* •Ge(Ge)_3 with added NH2 near the interface between GeO2 and Ge(001), at a depth of 0.8 Å in the Ge from interface 1: r2SCAN meta-GGA (remark: one site in one model; the site was built around H, so may be tight; a lower structure may be missing; not checked against measurements) ΔE_rxn for passivation against N2 and H2 molecules at a mid-gap EF of Ge (negative exothermic) -0.94 eV, E(products) − E(reactants) for passivation by NH3 yielding 1/2 H2, with εF at germanium midgap 0.05 eV
* V_O–NH complex near the HfO2/Si(001) interface, 0.3 Å inside the amorphous HfO2 layer from interface 1, the top (001) Si face: r2SCAN meta-GGA (remark: one site in one model; the defect moves or rebonds away from this site; a nearby site is lower; not checked against measurements) ΔE_rxn for passivation against N2 and H2 molecules at a mid-gap EF of Si (negative exothermic) -2.73 eV, passivation energy E_pass (NH3 in, H2 out, negative = exothermic) at midgap Fermi level of Si -1.74 eV